Formula	Case	Method	Remark	Result
dissociation of adsorbed Mo(OH) into adsorbed MoO and H on Mo(111)	-	r2SCAN+rVV10//rev-vdW-DF2	the same calculation in rev-vdW-DF2 missed its lab check	transition-state energy relative to the adsorbed reactant 1.10 eV
bond scission in Mo(NH3)F* to give MoF* and NH3* on a β-Mo2N(001) slab terminated by Mo and N atoms	-	optB88-vdW//rev-vdW-DF2	the same calculation in rev-vdW-DF2 missed its lab check	transition-state energy relative to the adsorbed reactant 0.26 eV
dissociation of adsorbed CH2 into CH* and H* on Si-terminated Mo5Si3(110)	-	r2SCAN+rVV10//rev-vdW-DF2	the same calculation in rev-vdW-DF2 missed its lab check	transition-state energy relative to the adsorbed reactant 0.61 eV
dissociation of adsorbed SiF4 into SiF3* and F* on Si-terminated Mo3Si(110)	-	r2SCAN+rVV10//rev-vdW-DF2	the same calculation in rev-vdW-DF2 missed its lab check	transition-state energy relative to the adsorbed reactant 0.80 eV; E_TS relative to the gas-phase reactant 0.52 eV
dissociation of adsorbed CCHOH into adsorbed CCHO and H on Ru(0001)	-	r2SCAN+rVV10//rev-vdW-DF2	the same calculation in rev-vdW-DF2 missed its lab check	transition-state energy relative to the adsorbed reactant 0.81 eV
the reaction Ta((CH3)3CN)(N(CH3)2)2* → Ta((CH3)3CN)(N(CH3)2)* + N(CH3)2* on Si-terminated TaSi2(10-12)	-	rev-vdW-DF2	this method missed its lab check; the barrier may be too low, as DFT didn't follow the whole path	transition-state energy relative to the adsorbed reactant 0.05 eV
dissociation of adsorbed CH3F into adsorbed CH3 and F on the Al/Rh-terminated RhAl(110) surface	-	r2SCAN+rVV10//rev-vdW-DF2	the same calculation in rev-vdW-DF2 missed its lab check	transition-state energy relative to the adsorbed reactant 0.80 eV; E_TS relative to the gas-phase reactant 0.49 eV
dissociation of adsorbed CH2NH into adsorbed CHNH and H on the Co/Si-terminated CoSi(100) surface	-	r2SCAN+rVV10//rev-vdW-DF2	the same calculation in rev-vdW-DF2 missed its lab check; the slab's lower magnetic state isn't used	transition-state energy relative to the adsorbed reactant 0.84 eV; E_TS relative to the gas-phase reactant -1.41 eV
reaction Al(CH3)* → Al* + CH3* on Al-terminated Al3Ti(110)	-	RPBE//rev-vdW-DF2	-	transition-state energy relative to the adsorbed reactant 1.22 eV
splitting of CHCCHCHCCH* into co-products CHCCHCHC* and CH* on the (110) face of tungsten	-	optB88-vdW//rev-vdW-DF2	the same calculation in rev-vdW-DF2 missed its lab check	transition-state energy relative to the adsorbed reactant 1.05 eV; E_TS relative to the gas-phase reactant -7.19 eV
breakdown of CCHNCC already adsorbed on nickel (111) into CCHNC* and adsorbed C	-	optB88-vdW//rev-vdW-DF2	the same calculation in rev-vdW-DF2 missed its lab check	transition-state energy relative to the adsorbed reactant 1.37 eV
the reaction CH2C(CH2)OH* → CH2C(CH2)O* + H* on Cu(111)	-	rev-vdW-DF2	this method missed its lab check	transition-state energy relative to the adsorbed reactant 0.88 eV
CH3NCH2(ads) → CH2NCH2(ads) + H(ads) on Si-terminated PtSi(011) (axes b < a < c)	-	RPBE//rev-vdW-DF2	the barrier may be too low, as DFT didn't follow the whole path	transition-state energy relative to the adsorbed reactant 1.41 eV; E_TS relative to the gas-phase reactant 0.09 eV
reaction EtCpH* → (EtCp)* + H* on Ni/Si-terminated NiSi(111)	EtCpH: 1-ethylcyclopentadiene	rev-vdW-DF2	this method missed its lab check	transition-state energy relative to the adsorbed reactant 0.67 eV; E_TS relative to the gas-phase reactant -1.39 eV
PF_ad → F_ad + P_ad on MoSi2(10-11) (hexagonal, Si termination)	-	RPBE//rev-vdW-DF2	-	transition-state energy relative to the adsorbed reactant 0.51 eV
dissociation of adsorbed AlHCl2 into AlCl2* and H* on Al-terminated RuAl(100)	-	r2SCAN+rVV10//rev-vdW-DF2	the same calculation in rev-vdW-DF2 missed its lab check	transition-state energy relative to the adsorbed reactant 1.37 eV; E_TS relative to the gas-phase reactant -1.38 eV
reaction SiHI2* → SiI2* + H* on Si-terminated ZrSi2(021) (axes c < a < b)	-	rev-vdW-DF2	this method missed its lab check	transition-state energy relative to the adsorbed reactant 0.47 eV
dissociation of adsorbed Al(C2H5)3Cl into adsorbed Al(C2H5)3 and Cl on the Al/Sc-terminated Al3Sc(111) surface	-	RPBE//rev-vdW-DF2	the barrier may be too low, as DFT didn't follow the whole path	transition-state energy relative to the adsorbed reactant 0.19 eV
the reaction CCHCHCCCO* → CCHCHCC* + CO* on Ir(211)	-	RPBE//rev-vdW-DF2	-	transition-state energy relative to the adsorbed reactant 0.02 eV
reaction Rh(acac)(cod)* → Rh(cyclo[CH2CH2CHCHCH2CHCHCH])(acac)* + H* on Rh(111) precovered with 1.3 acac per nm²	1.57 nm² cell, acac: acetylacetonate, cod: 1,5-cyclooctadiene	optB88-vdW//rev-vdW-DF2	the same calculation in rev-vdW-DF2 missed its lab check on clean surfaces' barriers	transition-state energy relative to the adsorbed reactant 0.97 eV; ΔΔE_TS (covered − clean, each vs. gas phase) 0.28 eV
reaction Ti(N(CH3)2)2* → Ti(N(CH3)2)* + N(CH3)2* on Si-terminated C54-TiSi2(111)	-	RPBE//rev-vdW-DF2	-	transition-state energy relative to the adsorbed reactant 0.07 eV
CHCHCCCHCH* → CHCHCCCH* + CH* over the Si-terminated (011) facet of IrSi (b < a < c)	-	rev-vdW-DF2	this method missed its lab check	transition-state energy relative to the adsorbed reactant 1.92 eV
CH2NCH* → CH2N* + CH* on Al-terminated θ-CuAl2(001)	-	rev-vdW-DF2	this method missed its lab check	transition-state energy relative to the adsorbed reactant 1.30 eV
splitting of CCH2OH* into co-products CH2C* and OH* on the (0001) face of cobalt	-	r2SCAN+rVV10//rev-vdW-DF2	the same calculation in rev-vdW-DF2 missed its lab check	transition-state energy relative to the adsorbed reactant 0.51 eV